{"compound": "AlGa2N3", "space_group": "Cmc21", "method": "PBEsol", "mean distance from Ga to its 4 nearest neighbours [Å]": 1.950}
{"compound": "tetragonal copper indium ditelluride", "space_group": "P-4m2", "system": "two-dimensional (2D) nanosheet, 2 layers", "method": "r²SCAN+D3(BJ)", "ionization energy [eV]": 4.64}